DFT results

r2SCAN predicts that the cubic Er-Ga compound ErGa$_{3}$ (111) surface (space group Pm-3m, cubic) has a work function of 4.1 eV.